HSE06 run on MgNiGeO4 in Imma, orthorhombic finished: mean altermagnetic splitting in HSE06 = 0.068 eV
a study of an altermagnet's splitting in HSE06 (with r2SCAN's k-mesh correction) run on Co2O(PO4) in C2/c (remark: from a coarse k-mesh) finished: mean altermagnetic splitting in HSE06 = 0.086 eV